{"formula": "Pt₂YMg", "sg": "P4/mmm, tetragonal", "case": "(110) face, 9.8 Å slab", "xc": "GGA-PBEsol", "average nearest-neighbor distance ⟨dNN⟩ [Å]": 2.759, "film thickness measured between the outermost atomic centers [Å]": 7.546, "shortest interatomic distance [Å]": 2.725}
{"formula": "Rh₈V", "sg": "I4/mmm, tetragonal", "case": "(110) face, 11.3 Å slab", "xc": "r²SCAN", "average nearest-neighbor distance ⟨dNN⟩ [Å]": 2.602, "film thickness measured between the outermost atomic centers [Å]": 9.289, "shortest interatomic distance [Å]": 2.572}
{"formula": "Cs3TaO4", "sg": "I-42m", "case": "(100) surface, 12.2 Å film", "xc": "HSE", "average nearest-neighbor distance ⟨dNN⟩ [Å]": 2.266, "film thickness measured between the outermost atomic centers [Å]": 10.29, "shortest interatomic distance [Å]": 1.849}
{"formula": "GaAu₂Zr", "sg": "Fm3̄m, cubic", "case": "(110) face, 9.3 Å slab", "xc": "r²SCAN", "average nearest-neighbor distance ⟨dNN⟩ [Å]": 2.799, "film thickness measured between the outermost atomic centers [Å]": 7.595, "shortest interatomic distance [Å]": 2.724}
{"formula": "Ag2Pd3Sn", "sg": "C2/m", "case": "(010) surface, 6.2 Å film", "xc": "r²SCAN", "average nearest-neighbor distance ⟨dNN⟩ [Å]": 2.735, "film thickness measured between the outermost atomic centers [Å]": 4.380, "shortest interatomic distance [Å]": 2.653}
{"formula": "Rh5Co", "sg": "P-3m1", "case": "(10-10) surface, 9.2 Å film", "xc": "r²SCAN", "average nearest-neighbor distance ⟨dNN⟩ [Å]": 2.562, "film thickness measured between the outermost atomic centers [Å]": 8.346, "shortest interatomic distance [Å]": 2.463}
{"formula": "NiCo₅Ir", "sg": "I4mm, tetragonal", "case": "(100) face, 6.3 Å slab", "xc": "GGA-PBEsol", "average nearest-neighbor distance ⟨dNN⟩ [Å]": 2.375, "film thickness measured between the outermost atomic centers [Å]": 5.106, "shortest interatomic distance [Å]": 2.314}
{"formula": "NdTeCl", "case": "(001)-oriented slab, ~8 Å thick, outermost Te replaced by S", "xc": "GGA-PBEsol", "average nearest-neighbor distance ⟨dNN⟩ [Å]": 3.000, "z_max − z_min of the atomic positions [Å]": 5.219, "nearest-neighbour distance from a substitution site to the rest of the slab [Å]": 3.200}